compound, symmetry, case, method, remark, result
α-cristobalite SiO2(101) surface with 4.9 single silanol groups/nm², -, "reaction O-SiH2(NEt2)* + H2O → O-SiH(NEt2)(OH)* + H2 (co-reactant's ligand exchange; following O-H* + SiH2(NEt2)2 → O-SiH2(NEt2)* + HNEt2; the grafted Si is bonded to one O of the surface), 1.63 nm² cell", r²SCAN+rVV10, this method missed its lab check on barriers; a higher saddle may lie on the way, forward barrier from the adsorbed state 1.45 eV; ΔE‡ relative to separated reactants 0.70 eV; backward activation energy from the adsorbed product complex 1.43 eV
hexagonal Ti, No. 194, "vacancy-mediated Fe diffusion, on Ti's site, paired with a vacancy of Ti", RPBE on r²SCAN geometries, -, magnetic moment of Fe at the transition state 2.15 Bohr magnetons
amorphous ternary oxide containing indium and zinc in a mole ratio of 1 to 1, -, "O atom (bonded to 1 In and 2 Zn; 3.74 Å from the defect) at an O vacancy (charge 0; the missing O was bonded to 1 In and 2 Zn; nearest metals Zn at 1.4 Å, Zn at 1.7 Å, In at 1.9 Å, Zn at 3.4 Å and Zn at 3.5 Å)", HSE06 on r²SCAN geometries, such values missed their lab check; a learned potential made the glass, C_Q (e²qQ/h) of ¹⁷O 5.10 MHz
polar orthorhombic Hf0.5Zr0.5O2 (space group Pca2_1) with 6.25% of the cations replaced by Al and 6.25% by Ta, -, "(001) film at 0% biaxial strain, one quasi-random Hf14Zr14Al2Ta2O64 cell", r²SCAN+rVV10, not checked against measurements, "mean static dielectric constant at fixed strain 23.5; static dielectric constant perpendicular to the film plane at constant strain 25.4; tr(ε∞)/3 4.86; static k value along the long a-axis at fixed strain 19.6; static dielectric tensor component ε22 at constant strain 25.4; static dielectric tensor component ε33 at fixed strain, with 3 along the polar axis c 25.4"
Ir in place of one Ta atom 4.0 Å below the Al-terminated Al3Ta(110) surface, -, -, BEEF-vdW on rescaled rev-vdW-DF2 geometries, the same calculation in rev-vdW-DF2 missed its lab check on pure metals, reaction energy ΔE for host + Ir(s) → Ir-substituted host + Ta(s) -0.15 eV
amorphous ternary oxide containing gallium and zinc in a mole ratio of 2 to 1, -, "Ga atom (with a share of the trapped electrons; neighbours O at 1.94, 1.94 and 2.23 Å; H at 1.76 Å; nearest metal Ga at 2.50 Å; 1.74 Å from the defect) at an O vacancy with one H 3.0 Å away (charge -1; as H on metal; the missing O was bonded to 2 Ga and 2 Zn; the metals nearest to the vacant site are Ga at 1.1 Å, Ga at 1.7 Å, Zn at 2.5 Å, Ga at 3.2 Å and Zn at 3.4 Å)", r2SCAN, "not checked against measurements; a learned potential made the glass; metals trap two of the electrons; includes a lasting rearrangement of the glass; without the cell's charged background, about 0.2 eV higher per unit of positive charge; with the core hole its sign may differ", "Ga 1s binding energy shift without final-state effects, relative to the Ga average in the defect-free film 0.17 eV; Ga 1s binding energy shift in the initial-state approximation, relative to the same atom without the defect 0.35 eV"
the product complex of the gas-phase abstraction Co(tmeda)Cl2 + OH → Co(CH3N(CH3)CH2CHN(CH3)CH3)Cl2 + H2O, -, triplet; tmeda: tetramethylethylenediamine, ωB97X-D3(BJ), spin-contaminated, relative entropy at 298 K and 1 bar (vs. separated reactants) -117.5 J/(mol K); length of the additional Co-O bond between the two reactants 2.22 Å; Mayer bond order (MBO) of the additional Co–O bond linking the reactants 0.29; sum of Hirshfeld atomic charges Σq over the fragment from reactant 1 0.06 e; net spin population (α − β) on the first reactant moiety 1.96
single oxygen atom on a suspended single-layer 1H-WSe2 membrane with one selenium atom missing from its upper side, -, -, RPBE-D3(0) on r²SCAN+rVV10 geometries, "r2SCAN+rVV10 missed the one such barrier measured; a lower site may be missing; the highest hop lies on one face, not in the crossing; partly strain, at r2SCAN+rVV10's lattice constant", activation energy for crossing the sheet downward from its landing site 5.96 eV; translocation barrier from the lower-side landing site 1.37 eV
aqueous [Ti(C2O4)2(OH)(H2O)]⁻, -, "distorted octahedral, singlet, ligand bound by 4 carboxyl O; ligand, in any protonation state: oxalate", B3LYP-D4/C-PCM with no outer waters, -, shortest Ti–O(carboxyl) bond length 1.954 Å; Ti–O(ligand carboxyl) bond length (max.) 2.019 Å; bond distance between titanium and the hydroxyl oxygen 1.791 Å; bond length R(Ti–OH₂) 2.105 Å
isolated W adatom at the B-type step (triangular microfacet) on Al(111), -, -, RPBE, "the same calculation in r2SCAN+rVV10 missed its lab check on barriers; the adatom is metastable, as it's lower once it enters or rearranges the surface; it may sink or react before it hops", "energy barrier for adatom hops across the upper terrace 0.306 eV; barrier for adatom descent by rolling over the step edge, from the upper-edge site 0.766 eV; additional step-edge barrier for hopping down, taken as descent saddle energy minus terrace saddle energy 0.456 eV; step-edge exchange barrier for downward transport, referenced to the adatom at the upper edge 0.049 eV; Ehrlich–Schwöbel barrier via atomic exchange (saddle-point energy at the step minus that on the terrace) -0.261 eV"
"hydroxylated monoclinic HfO2 (-111) with terminal OH, bridging OH and H2O densities of 2.3, 2.3 and 2.3 nm⁻² respectively", -, "reaction O-H* + SiH3(NiPr2) → O-SiH3* + HNiPr2 (first ligand exchange), 1.31 nm² cell", r²SCAN+rVV10, not checked against measurements, "energy of adsorption before reaction, with negative values for bound states -0.76 eV; energy change on going from the separated reactants to the separated products -0.37 eV; reaction energy at the most stable site found, from separated reactants to separated products -1.01 eV"
bare Rh(111) surface, -, "band of the umbrella of CH3 bonded to two Rh (one mode per cell) at the reacting site after the step OMe* → O* + CH3* (earlier: OMe is adsorbed alone), 1.0 nm² cell", r²SCAN+rVV10, not checked against measurements; the product may have lower forms, IIR per cell (E ⊥ surface) 3.2 km/mol
orthorhombic Si2Zr, No. 63, "B_i diffusion, at rest B takes a site of Si and pushes that atom out", r²SCAN+rVV10 on rescaled r²SCAN geometries, not checked against measurements; an unconverged hop may be higher, energy barrier to diffusion parallel to the (010) plane uncorrected for zero-point vibrations 1.23 eV; ZPE-corrected (010) in-plane migration barrier (ZPE from r2SCAN) 1.22 eV
cleavage of the In–O bond by aqueous HF2⁻ in the InCl2(H2O)-OIn(OH)2(H2O) cluster model of In2O3, -, "3 further explicit waters, etchant at 1 mol/L, a path on which the metal first binds the new group", r²SCAN-D4/SMD//B3LYP-D4, "this method missed its lab check; includes the metal's uptake of water; the metal may hold too few waters; forms with a further bridge, which can be much lower, were left out", "Gibbs free energy of the reactant complex relative to the separated reactants at 25 °C -69.7 kJ/mol; Gibbs free energy change at 25 °C from the separated reactants to transition state 1 (In-F bond-forming step) -57.2 kJ/mol; free energy of intermediate 1 (bond not yet cleaved, new ligand other than water bound to the metal) at 25 °C with respect to the separated reactants -86.4 kJ/mol; G(TS2) − ΣG(isolated reactants) for the In–F bond-forming step at 25 °C -57.4 kJ/mol; Gibbs free energy of the second intermediate (bond intact, new non-water ligand on the metal) relative to the separated reactants at 25 °C -94.9 kJ/mol; Gibbs free energy of TS3 (2 H transfers) relative to the separated reactants at 25 °C -66.3 kJ/mol"
δ-Ni2Si(100) slab in which one Si atom 3.1 Å below the Ni-terminated surface is replaced by Sc, -, axes b < a < c, rev-vdW-DF2, "run without spin, though it may be magnetic; metastable, as a structure with a displaced host atom lies lower", perpendicular height of scandium measured from the outermost atoms of the clean surface -2.92 Å; shift of Sc from its lattice site 0.15 Å; shortest Sc–Ni distance 2.41 Å; Bader net atomic charge Q(Sc) 1.31 e; Δr_max (host atoms) 0.31 Å
"*SiH3N(CH3)2 → *N(CH3)2 + *SiH3 on CoSi(100) (Co/Si-terminated, Si precoverage 13.7 nm⁻²)", -, 1.17 nm² cell, harmonic transition-state theory on RPBE//rev-vdW-DF2, "may be too fast, as any rise to the separated fragments isn't counted", "200 °C forward rate constant, log10(k/s⁻¹) 7.7; 300 °C forward rate constant, log10(k/s⁻¹) 8.5; 400 °C forward rate constant, log10(k/s⁻¹) 9.1; log10 of the reactive sticking coefficient at 300 °C -9.8"
gaseous GeH2(C2H4), -, name: (ethylene)dihydridogermanium, binary-encounter-Bethe (BEB) theory on G0W0 levels//ωB97X-D3(BJ), not checked against measurements, electron energy E_max at peak ionization cross section 60 eV
"2H-MoS2:Ti (P63/mmc, 12.5% Mo-site substitution, [Ti] = 2.3×10²¹ cm⁻³)", -, "bulk layered crystal, periodic array of neutral dopants, at the undoped r2SCAN+rVV10 lattice, no spin-orbit coupling", r²SCAN on r²SCAN+rVV10 geometries, the same calculation in HSE06 missed its lab check, calculated change in the gap between the host-like VBM and CBM on doping -0.286 eV
amorphous In2O3 (a-In2O3), -, "108 O atoms, defect-free, quenched sample 7", r²SCAN with semicore states, such values missed their lab check; a learned potential made the glass, average magnitude of the ¹⁷O quadrupole coupling constant C_Q over all O atoms 3.16 MHz; magnitude of the ¹⁷O quadrupole coupling constant C_Q averaged over the 44 atoms with 3 metal nearest neighbors 4.47 MHz; magnitude of the ¹⁷O quadrupole coupling constant C_Q averaged over the 64 atoms with 4 metal nearest neighbors 2.26 MHz
S_O defect near the amorphous HfO2/1L WS2 interface, -, "3.0 Å into the amorphous HfO2 from interface 1, at a site bonded to 3 Hf, Fermi level at the VBM of monolayer WS2, against orthorhombic S8 and O2 molecules", HSE06+D3(BJ), one site in one model; includes a wider rearrangement of the stack; not checked against measurements, formation energy of the defect with charge q = +1 4.14 eV
cubic CZr, No. 225, "vacancy-mediated Ag diffusion, on C's site, paired with a vacancy of C", RPBE on r²SCAN geometries, not checked against measurements, "vacancy–solute binding energy, positive for attraction 0.14 eV"
ordered Hf0.5Zr0.5O2, No. 7, "point defect Co_Hf, polar orthorhombic phase, Hf and Zr in alternate (001) planes, charge -1, spin 2, about C1 symmetry, nucleus: Co with 6 O at 1.86 to 2.22 Å, part of the defect and with the most spin", r²SCAN on HSE06 geometries, "transition-metal guests' couplings missed their lab check; the orbital term is left out, and may be large; in a test radical the isotropic part was over 25% off the all-electron value", isotropic hyperfine coupling constant of ⁵⁹Co -133 MHz; anisotropic ⁵⁹Co hyperfine parameter b (A∥ = a + 2b) 41.7 MHz
the reactant complex of the gas-phase ligand exchange TiHF3 + BH3 → TiH2F2 + BH2F, -, singlet, ωB97X-D3(BJ), -, Mayer bond order (MBO) of the additional H–B bond linking the reactants 0.71; sum of Hirshfeld atomic charges Σq over the fragment from reactant 1 0.10 e
isolated Ni adatom on clean β-Si3N4(0001), -, -, rev-vdW-DF2, "the same calculation in r2SCAN+rVV10 missed its lab check on metal adatoms; the program warned about an electronic state; functionals disagree on its spin; the surface is metastable, as it has a lower form", "adatom adsorption energy, E_ads = E(slab+atom) − E(slab) − E(atom) -4.534 eV"